DFT results

With GW (G₀W₀@HSE06), we obtain for BiTa₂K₃O₉ (space group P3̄m1) a computed Eg of 3.68 eV.
With PBEsol, we obtain for PtRh₂ScB (space group P4/mmm) an elastic stiffness c33 of 438.9 GPa, an elastic stiffness c44 of 63.35 GPa, a ν (Hill average) of 0.311, a polycrystalline longitudinal sound velocity of 5.601 km s⁻¹, a vt (polycrystal) of 2.932 km s⁻¹ and a θD^el of 406.7 K.
Calculations on SnSi7 (space group Amm2) (+1.5% uniaxial strain along [001]) with r2SCAN yield an atomic volume of 21.9 Å³/atom.
Calculations on Hf2Ti3NbN6 (space group P-3m1) with PBEsol+DMFT yield a maximum long-time d-shell magnetic moment in the paramagnetic phase of 0.133 μ_B, a maximum equal-time d-shell moment of 1.597 μ_B and a quasiparticle mass enhancement 1/Z of 1.152.
Calculations on Be₄Se₃O (space group P4̄3m) (+2% uniaxial strain along [110], other dimensions held) with PBEsol (remark: without LO-TO splitting) yield a maximum zone-center phonon frequency (no LO-TO splitting) of 638 cm-1.
Calculations on In₄Zn₄Sr₃Ba (space group Pm) with PBEsol yield an electronic density of states near the Fermi level (within about 0.4 eV) of 0.549 states/eV per atom.
Calculations on ordered Sb₀.₅As₀.₅Bi₃ (space group R3m) with HSE06 yield an atomic volume of 34.3 Å³/atom.
Calculations on HfPt5 (space group Cmmm) with MACE-MPA-0 (machine-learned potential) yield a K0 of 227 GPa.
Calculations on ScK₂BO₄ (space group I4̄) with SevenNet-0 (machine-learned potential) yield an elastic stiffness c44 of 30.15 GPa and a ν (Hill average) of 0.330.
With r2SCAN, we obtain for CsCl-type InLa an ω_max(Γ) of the simulation cell of 108.5 cm-1 and a ν (Hill average) of 0.318.
Calculations on Zn3SSeTe (space group Imm2) with revTPSS yield a hole effective mass (harmonic mean over directions) of 0.265 m₀.
With HSE06, we obtain for Mn2PtGe (space group P4/mmm) (remark: without LO-TO splitting) a maximum zone-center phonon frequency (no LO-TO splitting) of 234 cm-1.